We ran r2SCAN on monoclinic ordered LaNiGa₀.₅Al₀.₅ (space group Pm) and found that its average QTAIM atomic volume of La is 21.9 Å³, its average QTAIM atomic volume of Ni is 20.1 Å³, its average QTAIM atomic volume of Ga is 20.2 Å³ and its average QTAIM atomic volume of Al is 15.0 Å³.
When cubic RhSBr (space group F4̄3m) is calculated with r2SCAN, the average QTAIM atomic volume of Rh is 15.0 Å³, the average QTAIM atomic volume of S is 24.5 Å³ and the average QTAIM atomic volume of Br is 28.9 Å³.
When TaVCr4 (space group F-43m) is calculated with r2SCAN, the average QTAIM atomic volume of Ta is 15.5 Å³, the average QTAIM atomic volume of V is 11.0 Å³ and the average QTAIM atomic volume of Cr is 12.9 Å³.
We ran r2SCAN on monoclinic Ag₇S₅ (space group C2/m) and found that its average QTAIM atomic volume of Ag is 18.6 Å³ and its average QTAIM atomic volume of S is 20.5 Å³.